First-principles data

Mo3Si (Pm-3n), Ti on Si's site by PBEsol + defect scattering theory (remark: not checked against measurements) => residual resistivity in the dilute limit 9.51 μΩ cm per at.%